We ran PBE+U on cobalt hafnium oxide (Co2HfO4) (P4_1) and found that its largest atomic spin magnetic moment is 2.710 μB. When CrTl2I6O18 (R-3) is calculated with DFT-r2SCAN, the largest atomic spin magnetic moment is 2.150 μB.